Calculated properties

monoclinic BeAs2 (C2/c), Sb(As) defect (site 2 of 5), 1/16 substitution
functional: SevenNet-0 (machine-learned potential)
ΔE_sub: 0.24 eV

monoclinic FeSeS (P21/c), Cl(S) defect, 1/8 substitution
functional: DFT (PBEsol)
ΔE_sub: 1.20 eV